crystal & symmetry & theory & shear modulus [GPa] & Young's modulus [GPa] & Poisson's ratio ν & volumetric mass density [g cm⁻³] & incompressibility K [GPa] & elastic anisotropy (universal index) \\
\hline
Pd2CuZn & Fm-3m, No. 225 & DFT-r2SCAN & 61.8 & 165 & 0.34 & 10.5 & 170 & 1.5 \\